First-principles data

tetragonal La₂RuIr₃Si₄ in P4̄m2
functional: DFT-r2SCAN
closest Ir–Si contact distance: 2.39 Å
closest Ru–Si contact distance: 2.39 Å
closest La–Si contact distance: 3.23 Å

rocksalt CsCl
functional: r2SCAN+rVV10
closest Cs–Cl contact distance: 3.46 Å

monoclinic K₃Pm₂TbSe₆ in C2/m
functional: r2SCAN+rVV10
closest Tb–Se contact distance: 2.90 Å
closest Pm–Se contact distance: 2.95 Å
closest K–Se contact distance: 3.27 Å

monoclinic YAg(IO₃)₄ in Cc
functional: r2SCAN+rVV10
closest I–O contact distance: 1.80 Å
closest Y–O contact distance: 2.28 Å
closest Ag–O contact distance: 2.31 Å

Cu4ScSe4 in I-42m
functional: DFT-r2SCAN
closest Cu–Se contact distance: 2.41 Å
closest Sc–Se contact distance: 2.53 Å

tetragonal HoGa₆ in P4/nbm
functional: DFT-r2SCAN
dNN(Ga–Ga): 2.42 Å
closest Ho–Ga contact distance: 3.03 Å

hexagonal LaMn₂Pt₃ in P6/mmm
functional: DFT-r2SCAN
closest Mn–Pt contact distance: 2.62 Å
closest La–Mn contact distance: 3.22 Å

monoclinic Ga₅Al in P2₁/m
functional: DFT-r2SCAN
dNN(Ga–Ga): 2.69 Å
closest Ga–Al contact distance: 2.71 Å

Ca4AgIn in P21/m
functional: DFT-r2SCAN
closest Ca–Ag contact distance: 2.99 Å
closest Ca–In contact distance: 3.16 Å

tetragonal Hf₄NiRh in I422
functional: DFT-r2SCAN
closest Ni–Rh contact distance: 2.69 Å
closest Hf–Rh contact distance: 2.75 Å

tetragonal Ta₂Nb₃In in P4/mmm
functional: DFT-r2SCAN
closest Ta–Nb contact distance: 2.83 Å
closest Nb–In contact distance: 2.95 Å

hexagonal CePt₂In in P6₃/mmc
functional: DFT-r2SCAN
closest Pt–In contact distance: 2.78 Å
closest Ce–Pt contact distance: 3.06 Å